Calculated properties

With r²SCAN-D4//ωB97X-D3(BJ), we obtain for the gas-phase dissociative ionization e⁻ + AlH3(NCMe) → AlH2(NCMe)⁺ + H + 2 e⁻ (NCMe: acetonitrile) (remark: not checked against measurements) a reaction threshold energy from thermochemistry at 0 K of 8.82 eV. Calculations on the reaction GeH4(g) → GeH3* + H* (dissociative adsorption) at two neighbouring rebonded atoms at a step's foot (bare Si and bare Si) on clean vicinal Si(001)-2×1 with rebonded SB steps (lateral cell area of 4.73 nm²) with HSE06-D3(BJ)//r²SCAN+rVV10 (remark: not checked against measurements; a structure isn't fully relaxed; the steps were kept buckled, though a level form with spins is lower in some methods) yield a reaction energy from separated reactants to product of -2.63 eV. Calculations on Cl at the coincidence interface of Rh(111) with Si-terminated 3C-SiC(111) (substituting for Rh 2.6 Å from the interface plane, one solute atom per 0.75 nm², matched at 4:3 surface cells, rotated by 30°, SiC strained by 0.7% and 0.7%) with r2SCAN meta-GGA (remark: not checked against measurements; an idealized interface, with no sites tried inside the SiC) yield an energy change on moving the solute from a substitutional site in bulk Rh to the segregation site of -0.77 eV. With HSE06 (partly with r²SCAN force constants) + T-matrix and Boltzmann transport, we obtain for As on Ga's site in α-Ga2O3 (space group R-3c) (neutral, 1e20 defects/cm³, averaged over directions) (remark: the same calculation in r2SCAN missed its lab check; may not be converged in the phonon mesh) a lattice thermal conductivity κ$_L$ at 200 K of 18.9 W m⁻¹ K⁻¹, a lattice thermal conductivity κ$_L$ at 400 K of 9.32 W m⁻¹ K⁻¹ and a lattice thermal conductivity κ$_L$ at 600 K of 6.38 W m⁻¹ K⁻¹. Calculations on a Ga atom (bonded to 4 O at 1.82 to 2.05 Å) in InGaZnO$_4$ in the amorphous state (pristine structure from quench run 2) with HSE06 on r²SCAN geometries (remark: such values missed their lab check; a learned potential made the glass) yield a ⁷¹Ga quadrupolar coupling constant C_Q of 29.3 MHz. Calculations on the Au$_{\mathrm{i}}$ defect in corundum (Al$_2$O$_3$) with G₀W₀@r²SCAN + r²SCAN relaxation energies (remark: a lower state may be missing; spin-orbit coupling matters here, and is left out; less sure for a partly filled d or f shell; an unsure finite-size correction; the carriers may be the host's own; a charge may not be stable; the host's gap may be too narrow; the guest may have taken a host atom's site; not converged with the cell's size; not checked against measurements) yield a transition level (5+/4+) above E$_v$ of 0.95 eV. Calculations on Ba-substituted perovskite SrZrO$_3$ (4 Ba on Sr sites per 8 formula units) (one quasi-random cell, stress-free, space group Pmm2) with r²SCAN+rVV10 (remark: not checked against measurements) yield a normalized projection of the VBM onto O atoms of 0.97, a relative contribution of Zr orbitals to the CB edge of 0.86 and a relative contribution of O orbitals to the CB edge of 0.06. Calculations on the band of the antisymmetric Si-H stretch of SiH3 bonded to O (one mode per cell) at the reacting site after the step Hf-O-H* + SiH3(NiPr2) → Hf-O-SiH3* + HNiPr2 (earlier: HfCl4 binds at O-H and loses Cl as HCl, then H2O replaces the grafted group's Cl with OH, releasing HCl (three times)) on α-cristobalite SiO2(101) with 4.9 single silanols per nm² (1.6 nm² cell) with DFT (PBEsol) (remark: not checked against measurements; the product may have lower forms; rough, from few k-points) yield an in-plane IR intensity per cell (x + y) of 55 km/mol. With ωB97X-D3(BJ), we obtain for the reactant complex of the gas-phase ligand exchange Ir(acac)(CO)2 + Al(CH3)3 → Ir(CH3)(CO)2 + Al(acac)(CH3)2 (singlet; acac: acetylacetonate) a molar entropy at 298 K and 1 bar referenced to the isolated reactants of -178.9 J/(mol K) and a sum of Hirshfeld charges on the atoms of the first reactant of 0.32 e. Calculations on conversion of surface-bound cyclo[CCHCH(O)CH$_2$CH$_2$CH] to cyclo[CCCH$_2$CH$_2$CH(O)CH] by O adatoms, with OH* as co-product, on Ru(0001) with RPBE//rev-vdW-DF2 yield an activation energy E$_a$ (reference: reactants adsorbed separately) of 1.53 eV. Calculations on CH$_2$OH* → HCHO* + H* on the Si-terminated (10-11) surface of hexagonal MoSi$_2$ with harmonic transition-state theory on rev-vdW-DF2 (remark: this method missed its lab check on barriers; the surface itself rearranges) yield a log10 of the forward rate constant in s⁻¹ at 200 °C of 7.6, a log10 of the forward rate constant in s⁻¹ at 300 °C of 8.6 and a log10 of the forward rate constant in s⁻¹ at 400 °C of 9.3. Calculations on the (C$_{\mathrm{i}}$ + As$_{\mathrm{C}}$) complex in C (space group Fd-3m, #227) (Cs geometry, charge q = 0) with PBEsol at r²SCAN's lattice (remark: the defect's name may not fit its relaxed structure; the defect has a further local mode, which wasn't calculated) yield a minimum C-C bond distance at the defect site of 1.332 Å.